1. fcc Al: LDA bulk modulus 84 GPa [experiment: bulk modulus = 72.2 GPa (isothermal)]
2. FeCrSiGe (P21), +1% isotropic strain within the (100) plane: PBEsol density of states N(E) averaged over approximately EF ± 0.2 eV 0.861 states/eV per atom, spin polarisation near the Fermi level -15.94 %, maximum local spin moment 0.785 Bohr magnetons, E(ε) − E(0) 2.653 meV atom⁻¹, mean in-plane stress σ∥ (positive = tensile) 3.731 GPa
3. Ba2ZrTiO6 (Fm-3m): PBEsol lowest ω_opt(Γ) (< 0 if imaginary) 121.4 cm-1
4. ZrReS2Te2 (P-6m2): PBE+D3(BJ) E_form -0.45 eV atom⁻¹
5. PbSnO3 (Pm-3m), external pressure of 20 GPa: CHGNet 0.3.0 (machine-learned potential) lowest ω_opt(Γ) (< 0 if imaginary) 25.38 cm-1
6. TiSi2N4 (I-42d): PET-MAD-S 1.6 (machine-learned potential) E_form -1.28 eV atom⁻¹
7. smithsonite (ZnCO3) (R-3c): GLLB-SC calculated direct band gap 6.871 eV
8. TaVO5 (Pm), external pressure of 1.5 GPa: r²SCAN (remark: doubtful) CBM effective mass 1.42 mₑ
9. Pb3CdTaP4 (P-43m), at 8 GPa: WC V/N 24.7 Å³/atom
10. Co2ZrSi6 (P-3m1), +2% biaxial strain in the (11-20) plane: PBE εzz (z normal to the (11-20) plane) -1.791 %
11. Cd5S2Se2Te (I-4m2), under uniaxial strain of -4.5% in the [001] direction, other dimensions fixed: PET-OMat-S (machine-learned potential) E(ε) − E(0) 10.80 meV atom⁻¹, uniaxial stress (tension positive) -2.626 GPa
12. PbHgSe2, ultrathin sheet, in-plane εxx = εyy = -1.5%: r²SCAN (remark: without LO-TO splitting) highest Γ-point phonon frequency 171 cm-1
13. ordered Ga0.25Al0.75N (P-43m): rVV10 CBM effective mass 0.29 mₑ
14. ordered ZnSe0.5Te0.5 (P3m1): Stillinger-Weber (force field) V/N 25.6 Å³/atom
15. TiCo (Pm-3m), -4.5% isotropic strain within the (001) plane: LDA (remark: doubtful) density of states N(E) averaged over approximately EF ± 0.2 eV 1.248 states/eV per atom, avg. Fermi velocity vF 3.049 10⁵ m/s, E(ε) − E(0) 18.07 meV atom⁻¹, mean in-plane stress σ∥ (positive = tensile) -5.336 GPa
16. RbSr3AsSe2 (P4/mmm): vdW-DF-cx lowest ω_opt(Γ) (< 0 if imaginary) 25.27 cm-1